We ran r2SCAN meta-GGA on ordered InSe0.25S0.75 (space group Cc) (gap: HSE06, wavelength: 633, thickness: 500) and found that its calculated Kane energy at the minimum direct band gap is 3.92 eV.
When CrNb2O6 (space group P42/mnm) is calculated with r2SCAN meta-GGA, the calculated Kane energy at the minimum direct band gap is 0.00 eV.
When Cs3Ti2O2Br7 (space group Cmcm) is calculated with r2SCAN meta-GGA, the calculated Kane energy at the minimum direct band gap is 0.00 eV.
We ran r2SCAN meta-GGA on Mg2BeP2 (space group P3m1) and found that its calculated Kane energy at the minimum direct band gap is 0.07 eV.